{"formula": "Ta3N5", "sg": "Cmcm", "case": "Pb on Ta's site, on the 8f site with 6 N neighbours at a mean 2.09 Å", "xc": "r2SCAN with HSE06 band edges", "remark": "spin-orbit coupling matters here, and is left out; this method missed its lab check", "(-/3+) CTL above the VBM [eV]": 0.96, "(-/3+) CTL below the CBM [eV]": 1.31}
{"formula": "B1 lead selenide", "case": "I-for-Se substitution (I_{Se})", "xc": "r2SCAN+rVV10", "QTAIM charge of the I atom with the defect in the +1 charge state [e]": -0.53}
{"formula": "reaction Al(C2H5)(EtCp)* → Al(C2H5)* + (EtCp)* on Al/Ru-terminated RuAl(110)", "xc": "optB88-vdW//rev-vdW-DF2", "remark": "the same calculation in rev-vdW-DF2 missed its lab check; an adsorbate's ring lies on the surface, and has nearly left its metal", "Ea from the adsorbed reactant [eV]": 0.25}
{"formula": "N2 as a molecular interstitial in an amorphous oxide with cation composition In:Zn = 1:3", "case": "mean over sites beside voids", "xc": "DD-PBE0", "remark": "a learned potential made the glass; not checked against measurements; a lower hop is often missed; one hop doesn't show how mobile it is; the sites that gave a value needn't be typical", "lowest activation barrier ΔE‡ for single-step N2 migration (charge 0) [eV]": 1.47}
{"formula": "an O vacancy near the interface of amorphous Al2O3 on amorphous SiO2", "case": "3.2 Å into the amorphous Al2O3 from interface 2, at a site bonded to 3 Al, Fermi level at the VBM of amorphous Al2O3, against O2 molecules", "xc": "r2SCAN", "remark": "one site in one model; not converged with the cell's size; not checked against measurements", "defect formation energy in charge state +1 [eV]": 4.10}
{"formula": "reaction Rh(acac)(cod)* → Rh(cyclo[CH2CH2CHCHCH2CHCHCH])(acac)* + H* on Rh(211) precovered with 7.3 CO per nm²", "case": "1.78 nm² cell, acac: acetylacetonate, cod: 1,5-cyclooctadiene", "xc": "optB88-vdW//rev-vdW-DF2", "remark": "the same calculation in rev-vdW-DF2 missed its lab check on clean surfaces' barriers", "Ea from the adsorbed reactant [eV]": 1.69}
{"formula": "gallium arsenide (GaAs)", "sg": "F-43m", "case": "ordered alloy formed by replacing 1 out of every 8 As atoms with N, cell formula Ga8As7N, SG F-43m, charge 0, tensile axis [111], other σij = 0", "xc": "RPBE", "remark": "the structure may change to another form before the highest stress", "tensile Cauchy stress σ at a strain of 19.1% [GPa]": 7.20, "tensile Cauchy stress σ at a strain of 20.3% [GPa]": 6.98}
{"formula": "reaction HCOOH* → HCO* + OH* on Ru(10-15) precovered with 1.2 dmbd per nm²", "case": "1.69 nm² cell, dmbd: 2,3-dimethylbutadiene", "xc": "harmonic transition-state theory on optB88-vdW//rev-vdW-DF2", "remark": "the same calculation in rev-vdW-DF2 missed its lab check on clean surfaces' barriers; an adsorbed state may be short-lived", "log10 of the rate constant of the forward reaction in s⁻¹ at 200 °C": 10.0, "log10 of the rate constant of the forward reaction in s⁻¹ at 300 °C": 10.6, "log10 of the rate constant of the forward reaction in s⁻¹ at 400 °C": 11.0}
{"formula": "monoclinic zirconia", "sg": "P21/c", "case": "Ta-for-Zr substitution next to a Cl-for-O substitution (Ta_{Zr}–Cl_{O}), lowest-energy structure taken separately for each charge", "xc": "DD-r2SCAN", "remark": "not checked against measurements", "relaxation volume at charge -2, Fermi level at the top of the valence band [Å3]": 10.1, "relaxation volume for q = -2, EF at the CBM [Å3]": 9.5, "rate of change of the formation energy with equibiaxial tensile strain in (001), charge -2, Fermi level at the top of the valence band [meV/%]": -390, "formation energy change per unit tensile strain under [100] uniaxial stress, q = -2, EF at the valence band maximum [meV/%]": -160}
{"formula": "a-In–Ga–Zn–O with cation ratio In:Ga:Zn = 10:1:1", "case": "O atom (bonded to 3 In; 2.96 Å from the defect) at an O vacancy holding one H (charge +1; as H on metal; the missing O was bonded to 4 In; nearest metals In at 2.1 Å, In at 2.1 Å, In at 2.5 Å, In at 2.9 Å and Zn at 3.7 Å)", "xc": "LAK on r2SCAN geometries", "remark": "such values missed their lab check; a learned potential made the glass", "C_Q (e²qQ/h) of ¹⁷O [MHz]": 4.36}
{"formula": "amorphous-phase InGaZnO4", "case": "Ga atom (bonded to 6 O; 3.54 Å from the defect) at an O vacancy with one H 2.6 Å away (charge -1; as H on metal; the missing O was bonded to 1 In, 1 Ga and 1 Zn; the metals nearest to the vacant site are In at 1.5 Å, Ga at 1.6 Å, Ga at 2.6 Å, Ga at 3.5 Å and Ga at 3.6 Å)", "xc": "r2SCAN", "remark": "such values missed their lab check; a learned potential made the glass; the structure isn't a minimum in HSE06; metals trap two of the electrons, and in HSE06 such forms are almost never as stable as charge +1", "NQCC C_Q for Ga-71 [MHz]": 6.8, "asymmetry parameter of the nuclear quadrupole interaction": 0.55}
{"formula": "F⁻-induced Sc–N bond scission in the ScN model cluster ScCl2(H2O)-NHSc(OH)2(H2O) in water", "case": "1 M etchant, 3 more waters treated explicitly, bond from the metal to the incoming group forms first", "xc": "B3LYP-D4/C-PCM", "remark": "this method missed its lab check; the metal has fewer neighbors than in many solids, so may react far more easily than its film; the metal may hold too few waters; ωB97M-V's barriers on metals are below measured ones; forms with a further bridge, which can be much lower, were left out", "Gibbs energy change at 25 °C on going from the structure at the foot of the ωB97M-V barrier to the one at its top [kJ mol⁻¹]": 64.2}
{"formula": "monoclinic (P21/c) Hf0.5Zr0.5O2 with Sr on 6.25% of the cation sites and Nb on 12.5% of the cation sites", "case": "stress-free, one quasi-random Hf13Zr13Nb4Sr2O64 cell", "xc": "r2SCAN", "remark": "not checked against measurements", "pseudocubic short-axis length [Å]": 5.152, "intermediate pseudocubic lattice parameter [Å]": 5.220, "long-axis lattice parameter of the pseudocubic cell [Å]": 5.316}
{"formula": "a-In-Ga-O (cation ratio In:Ga = 1:1)", "case": "O atom (bonded to 3 In and 1 Ga; 3.66 Å from the defect) at an O vacancy holding one H (charge -1; as H on metal; the missing O was bonded to 3 In and 1 Ga; nearest metals In at 1.6 Å, Ga at 1.7 Å, In at 2.4 Å, In at 2.4 Å and Ga at 3.6 Å)", "xc": "LAK on r2SCAN geometries", "remark": "such values missed their lab check; a learned potential made the glass; metals trap two of the electrons, and in HSE06 such forms are almost never as stable as charge +1", "C_Q (e²qQ/h) of ¹⁷O [MHz]": 2.22}
{"formula": "diamond cubic Si", "sg": "Fd-3m", "case": "Al on Si's site next to Pt on Si's site, in its lowest form at each charge", "xc": "r2SCAN", "relaxation volume at charge +1, Fermi level at the top of the valence band [Å3]": 3.6, "relaxation volume for q = +1, EF at the CBM [Å3]": 0.8, "rate of change of the formation energy with equibiaxial tensile strain in (001), charge +1, Fermi level at the top of the valence band [meV/%]": -28, "strain derivative of the defect formation energy for uniaxial stress along [110] (tensile strain positive), charge state +1, EF at the VBM, minimum over defect orientations [meV/%]": -21, "formation energy change per unit tensile strain under [110] uniaxial stress, highest value over orientations, q = +1, EF at the valence band maximum [meV/%]": -5}
{"formula": "bare hexagonal-structure La2O3(0001) slab", "case": "band of the antisymmetric La-O stretch of O bonded to three La and Si (2 modes per cell) at the reacting site after the step SiMe3(NMe2) → SiMe3* + NMe2*, simulation cell of 1.2 nm²", "xc": "rev-vdW-DF2", "remark": "the product may have lower forms", "average length of the stretching bonds [Å]": 2.639}
{"formula": "gaseous S(NEt2)2", "case": "name: bis(diethylamido)sulfur", "xc": "ωB97X-D3(BJ)", "shortest S–N bond length (central atom to ligand) [Å]": 1.673, "longest centre–ligand distance r_max(S–N) [Å]": 1.681, "∠N–S–N [°]": 107}
{"formula": "Ti2N", "sg": "P42/mnm", "case": "interstitial P, most stable site, P takes a site of N and pushes that atom out, P next to 6 Ti, host N displaced off the lattice sites", "xc": "r2SCAN", "smallest ħω of the three localized P modes in a rigid host lattice [meV]": 48, "second-lowest of the three local vibrational mode energies of P (host atoms fixed) [meV]": 59, "highest vibrational mode energy ħω of P (host atoms fixed) [meV]": 61}
{"formula": "a-Ga-Zn-O (cation ratio Ga:Zn = 1:5)", "case": "O atom (bonded to 1 Ga and 3 Zn; 2.71 Å from the defect) at an O vacancy holding one H (charge +1; as H on metal; the missing O was bonded to 1 Ga and 2 Zn; nearest metals Zn at 1.7 Å, Zn at 1.9 Å, Ga at 2.4 Å, Zn at 2.8 Å and Zn at 2.8 Å)", "xc": "r2SCAN", "remark": "such values missed their lab check; a learned potential made the glass", "C_Q (e²qQ/h) of ¹⁷O [MHz]": -2.96, "asymmetry parameter of the nuclear quadrupole interaction": 0.17}
{"formula": "α-Al2O3(0001) covered by 5.1 terminal F and 5.1 bridging F atoms per nm²", "case": "etch step *AlF + *O + HF(g) → *AlF-F + *O-H (HF splitting its H-F bond), at a site with one Al that starts bonded to O at 1.78, O at 1.80, O at 1.88, O at 1.92, O at 1.97 and F at 1.89 Å, 1.37 nm² cell", "xc": "r2SCAN+rVV10", "vacuum-aligned HOMO level of the starting slab [eV]": -10.28, "vacuum-referenced lowest unoccupied eigenvalue of the slab prior to the step [eV]": -3.75}
{"formula": "an extra B atom in amorphous Ti42Si8N50", "case": "in one cell, at the highest saddle of the easiest endless path, with nearby atoms N 1.50, N 1.52, Ti 2.13, Ti 2.13, Ti 2.27, Ti 2.34, Ti 2.47, Ti 2.65 Å away, without zero-point energy", "xc": "PBEsol on rescaled r2SCAN geometries", "remark": "not checked against measurements; for H in metallic glasses such barriers are mostly above the measured ones; a learned potential made the glass", "permeation activation energy of boron per atom, relative to α-rhombohedral B [eV]": 2.42}
{"formula": "SiH3SiHSiH3–H bond-breaking step Si3H8* → SiH3SiHSiH3* + H* on Si-terminated TaSi2(10-12) with 7.9 CH3O nm⁻² preadsorbed", "case": "A = 1.53 nm²", "xc": "harmonic transition-state theory on r2SCAN+rVV10//rev-vdW-DF2", "remark": "the same calculation in rev-vdW-DF2 missed its lab check on clean surfaces' barriers; the surface itself rearranges; the layer rearranges into a lower form than its reference; an adsorbed state may be short-lived; it may split as it lands; the layer has a lower arrangement that the search missed; counts from the reactant's rearranged layer; the top may be too high, as its layer is in a higher form than the reactant's; the search may have missed a lower arrangement of the layer; may include a further rebuilding of the surface; getting through the layer probably has a higher barrier; only an estimate, as no saddle converged; further bonds break past the saddle", "log10 of the rate constant of the forward reaction in s⁻¹ at 200 °C": -4.1, "log10 of the rate constant of the forward reaction in s⁻¹ at 300 °C": -1.7, "log10 of the rate constant of the forward reaction in s⁻¹ at 400 °C": 0.1}
{"formula": "AlH2(iPr-amd) adsorbed on Cu(111)", "case": "iPr-amd: N,N'-diisopropylacetamidinate", "xc": "r2SCAN+rVV10//rev-vdW-DF2", "remark": "the same calculation in rev-vdW-DF2 missed its lab check on binding energies; some starts fell apart, so it may be short-lived", "harmonic-oscillator adsorption free energy at 10 Pa, 400 °C [eV]": -0.37}
{"formula": "unpassivated (110) face of rutile-structured GeO2", "case": "ordered monolayer of the thiol C10H5F17S (R-SH → RS* + H*, R = 1H,1H,2H,2H-perfluorodecyl, H* on a surface anion), molecules packed at 3.74 per nm², 2 to a cell", "xc": "r2SCAN+rVV10 on rev-vdW-DF2 geometries", "remark": "not checked against measurements; sensitive to the slab's thickness", "monolayer formation energy per molecule from the uncoated substrate and the vapor (negative values favorable) [eV]": -2.19}